First-principles data

We ran r²SCAN with HSE06 band edges on antisite Li on the Ge sublattice (LiGe) in Li$_2$GeO$_3$ (lithium metagermanate) (Cmc2$_1$) and found that its transition level above valence band (0/-1) is 2.99 eV, its transition level below conduction band (0/-1) is 2.68 eV, its transition level above valence band (-1/-2) is 4.09 eV, its transition level below conduction band (-1/-2) is 1.58 eV, its transition level above valence band (-2/-3) is 4.97 eV and its transition level below conduction band (-2/-3) is 0.70 eV.
When free carriers (electrons) in tetragonal potassium hexachlorostannate(IV) is calculated with r²SCAN+SOC, the Seebeck coefficient at 600 K (doping 1e+21 per cm³) is -41 μV/K.
We ran r²SCAN+U on MgCo$_3$FeO$_8$ (C2/m) and found that its nearest neighbours (Co–O) is 1.87 Å, its nearest neighbours (Fe–O) is 2.01 Å and its nearest neighbours (Mg–O) is 2.09 Å.
When p-type transport in RuSbAs (Pmn2$_1$) is calculated with HSE06+SOC, the Seebeck coefficient at 600 K (doping 1e+18 per cm³) is 672 μV/K, the Seebeck coefficient at 600 K (doping 1e+19 per cm³) is 483 μV/K, the Seebeck coefficient at 600 K (doping 1e+20 per cm³) is 296 μV/K and the Seebeck coefficient at 600 K (doping 1e+21 per cm³) is 140 μV/K.
When Ti$_4$CrRh$_3$ (P4/mmm) is calculated with r²SCAN, the Curie temperature is 400 K and the magnon bandwidth is 435 meV.
When Bi$_5$Ge$_2$O$_{12}$ (C2/m) is calculated with r²SCAN, the formation energy is -1.39 eV/atom.
When the 193Ir Mössbauer parameters of Ir$_2$Cu$_3$Zn$_4$ (C2/m) is calculated with r²SCAN, the quadrupole splitting (Ir) is -1.65 mm/s, the field gradient Vzz (Ir) is -9.75 ×10²¹ V/m² and the field gradient's asymmetry (Ir) is 0.77.
When antisite Sb on the In sublattice (SbIn) in ordered In$_{0.25}$Al$_{0.75}$Sb (P$\bar{4}$3m) is calculated with DD-RSH-CAM (remark: further charges may be stable), the transition level below conduction band (+1/0) is 0.59 eV.